formula	symmetry	case	theory	computed band gap [eV]	measured
Mg2Sc6O	Fm-3m	-1.5% biaxial strain in the (110) plane	rev-vdW-DF2	0.00	-
TiAu6In	C2/m, No. 12	-	optPBE-vdW	0.00	-
germanium diselenide	P-3m1, No. 164	-	DFT-LDA	0.00	GeSe2 (amorphous): optical gap 2.24 eV (298 K, approximate)
TaNb2VN4	Pmm2, No. 25	-	HSE06 hybrid DFT	0.00	-